{"formula": "SnSi5", "sg": "P2/c", "xc": "r2SCAN meta-GGA", "mean bond length between the Sn site and its 4 nearest neighbours [Å]": 2.558}
{"formula": "ordered ZnSn0.75Si0.25As2", "sg": "C2", "xc": "r2SCAN meta-GGA", "mean bond length between the Sn site and its 4 nearest neighbours [Å]": 2.640}
{"formula": "CCl3F3Sn", "sg": "C2/m", "xc": "r2SCAN+D3(BJ)", "mean bond length between the Sn site and its 4 nearest neighbours [Å]": 2.283}
{"formula": "InZr4SnN4", "sg": "Cm", "xc": "r2SCAN meta-GGA", "mean bond length between the Sn site and its 4 nearest neighbours [Å]": 3.110}
{"formula": "Y2WMoSn2C", "sg": "Cm", "xc": "r2SCAN meta-GGA", "mean bond length between the Sn site and its 4 nearest neighbours [Å]": 2.824}